First-principles data

compound  space group  system  method  remark  result  expt.
tetragonal ordered Rb2S0.5Se0.5  P4/mmm  -  r2SCAN  -  computed band gap 2.25 eV  -
rhombohedral BeCd2Zn5Te8  R3m  neutral v_Zn center (site 5 of 5), 48-site supercell, all Δμ = 0 relative to the elemental phases  PBEsol  -  formation energy 2.17 eV  -
monoclinic Ta2RuPt(001)  C2/m  film 14.5 angstroms in thickness  BEEF-vdW  doubtful: it includes the strain energy of another functional's geometry  surface energy 2.40 J/m2  -
CrNbCN  P4/mmm  O substituting for N, 1 in 8  r2SCAN+rVV10  -  density of states within about 0.4 eV of the Fermi level 0.346 states/eV per atom; net spin moment of the cell 0.000 μB; largest spin moment on one atom 2.708 μB  -
cubic Ni7Si  Fm-3m  neutral C_i center, supercell size: 32 atoms  r2SCAN+rVV10  -  density of states within about 0.4 eV of the Fermi level 0.899 states/eV per atom; spin polarisation near the Fermi level -53.27 %; largest spin moment on one atom 0.843 μB  -
triclinic Zn7Ga3  P-1  -  OFR2  -  density of states within about 0.2 eV of the Fermi level 0.276 states/eV per atom  -
β-quartz GeO2  P6222  -  revTPSS  doubtful  hole mass (harmonic mean over directions) 3.533 m_e  -
rhombohedral SrHfO3  R-3c  neutral Hf_Sr center, supercell size: 40 atoms  GW (G0W0 from HSE06)  -  computed widest gap near the Fermi level 3.307 eV; computed gap between filled and empty levels 2.962 eV  undoped SrHfO3 (cubic perovskite, Pm-3m): band gap = 6.1 eV
Ga6Sn  P4/nbm  (100) surface, 8.6 Å film  r2SCAN  -  work function 4.14 eV  -
cubic TaZn7  Fm-3m  neutral Ta_Zn center (next to 12 Zn), supercell size: 32 atoms  HSE03  -  density of states within about 0.4 eV of the Fermi level 0.232 states/eV per atom  -
trigonal RbSnInCl6  P312  -  optB88-vdW  doubtful  hole mass (harmonic mean over directions) 6.258 m_e  -
triclinic Ag4Cu5(001)  P-1  film 17.5 angstroms in thickness  r2SCAN  -  work function 4.08 eV  -